We ran evGW0@r2SCAN on triclinic Cs2Bi2O5 (P1) (-0.75% uniaxial deformation along [100]) and found that its calculated direct band gap is 3.262 eV.
We ran hybrid DFT (HSE06) on tetragonal BaBe2N2 (I4/mcm) and found that its calculated direct band gap is 2.386 eV.
When monoclinic ordered Cd0.4Hg0.4Zn0.2Se (Cm) (under biaxial strain of +1.5% in the (001) plane, other dimensions fixed) is calculated with LC-ωPBE, the calculated direct band gap is 5.279 eV, the strain energy is 5.176 meV atom⁻¹ and the average in-plane stress (tensile positive) is 2.016 GPa.
When orthorhombic ordered In0.5Al0.5As0.5Sb0.5 (Pmm2) is calculated with B3LYP, the calculated direct band gap is 0.828 eV.
When stannite-type Cu2HgGeS4 (uniaxially strained by -2.25% along [110], zero transverse strain) is calculated with PBE0, the calculated direct band gap is 1.944 eV, the strain energy is 4.177 meV atom⁻¹ and the axial stress under uniaxial loading (tensile positive) is -2.980 GPa. Experimentally, unstrained Cu2HgGeS4 (high-temperature orthorhombic, Pmn21) has a band gap of 1.6 eV.
We ran TASK on tetragonal silicon disulfide (I-42d) and found that its calculated direct band gap is 4.279 eV.
We ran hybrid DFT (HSE06) on 4H-zinc sulphide (-1.2% uniaxial deformation along [11-20]) and found that its calculated direct band gap is 3.403 eV. When unstrained ZnS (4H, P63mc) is measured, the band gap is 3.85 eV.
We ran hybrid DFT (HSE06) on trigonal InAl2N3 (P-3m1) (at 6 gigapascals) and found that its calculated direct band gap is 4.466 eV.
When trigonal AgSnGaF6 (P3) ((0001) in-plane biaxial strain of -3%) is calculated with RS-DDH, the calculated direct band gap is 6.560 eV.
We ran GW (G0W0@r2SCAN) on rhombohedral ordered Sc0.6Al0.4N (R-3m) ((0001) in-plane biaxial strain of +1%) and found that its calculated direct band gap is 2.852 eV.
We ran DFT (PBEsol) on trigonal LaPtSbO6 (P312) and found that its calculated direct band gap is 2.475 eV.
When chalcopyrite-type zinc germanium phosphide is calculated with GAM, the calculated direct band gap is 1.721 eV. Experimentally, it has a smallest direct gap of 2.34 eV (chalcopyrite, 298 K, at Gamma).
We ran HSE06@PBE on tetragonal RbNaS (P4/nmm) (uniaxially strained by +1% along [001], zero transverse strain) and found that its calculated direct band gap is 3.478 eV.
When KLiO (Cmce) is calculated with hybrid DFT (HSE06), the calculated direct band gap is 4.124 eV.
We ran hybrid DFT (HSE06) on orthorhombic magnesium orthosilicate (Mg2SiO4) (Cmc21) and found that its calculated direct band gap is 6.730 eV. Experimentally, Mg2SiO4 (forsterite, Pnma) has a band gap of 8.7 eV (300 K, normal-incidence specular reflectance).
We ran LAK on Li3SbSe2Te2 (Cmm2) and found that its calculated direct band gap is 1.517 eV.
When GaAl5SbAs5 (P3m1) (-1.5% biaxial strain in the (0001) plane) is calculated with GW (G0W0@HSE06), the calculated direct band gap is 1.481 eV.
When hexagonal Na3Ca3AsSb2 (P-62m) is calculated with MS1, the calculated direct band gap is 1.601 eV.
When tetragonal AgMg2GaO4 (I-42m) is calculated with DD-PBE0, the calculated direct band gap is 3.829 eV.
When PbMgSSe (P63mc) (at 1 GPa) is calculated with r2SCAN+rVV10, the calculated direct band gap is 2.436 eV.
When CaAl2Se4 (I-42m) is calculated with DFT (LDA), the calculated direct band gap is 1.756 eV.
When LaPbSbO6 (P312) (at 15 GPa) is calculated with GW (G0W0@HSE06), the calculated direct band gap is 4.962 eV.
We ran hybrid DFT (HSE06) on LiRhSSe (R3m) and found that its calculated direct band gap is 1.918 eV.
When tetragonal AgGa2AsSe2 (I-4m2) is calculated with GW (G0W0@HSE06), the calculated direct band gap is 1.154 eV.